DFT results

crystal & theory & interface energy per unit area [J m⁻²] \\
\hline
InGaP$_{2}$ (001) covered by Dy & DFT-r2SCAN & -3.64 \\